DFT results

| crystal | space group | system | functional | remark | result |
|---|---|---|---|---|---|
| In2SbAsS6Se2 | P1, triclinic | - | HSE | - | density 3.663 g/cm³; mean nearest-neighbour distance 2.318 angstrom; unit-cell parameter a 6.396 angstrom; lattice parameter b 6.507 angstrom; cell parameter along the c axis 8.533 angstrom; mean As–neighbor distance (4 nearest neighbors) 2.208 angstrom |
| Ru3ZnSi2 | P4/mmm, tetragonal | - | MS-PBEl | doubtful: it includes the strain energy of another functional's geometry | ΔHf -0.48 eV atom⁻¹ |
| BiAlB2O6 | C2, monoclinic | - | GGA-PBEsol | - | orientationally averaged electronic relative permittivity εr,∞ 3.073; long-wavelength index of refraction (isotropic average) 1.753 |
| LaRhAsF (101) | P4/nmm, tetragonal | film thickness 7.3 Å | HSE | - | theoretical band gap 0.45 eV |
| YScCS | R3m, rhombohedral | - | HSE | - | theoretical largest gap near EF 0.378 eV; theoretical energy gap between occupied and unoccupied states 0.378 eV |
| TbCo3B2 | P6/mmm | neutral Co vacancy, 36-atom cell | GGA-PBEsol | - | average outward movement of the atoms coordinating the defect site -0.002 angstrom; maximum displacement of a host atom from its unrelaxed position 0.044 angstrom |
| TaNbMoAl9 | Cm | - | r2SCAN+rVV10 | - | near-Fermi-level density of states (DOS, window half-width ≈ 0.4 eV) 0.186 states/eV per atom; spin polarisation in the vicinity of the Fermi level 16.04 %; largest local spin magnetic moment μ_spin 0.505 μB |
| Ba2LaRuO6 | P-1 | Br substituting for O (site 3 of 3), 1 in 18 | GGA-PBEsol | not the ground state | ΔE_sub 2.43 eV |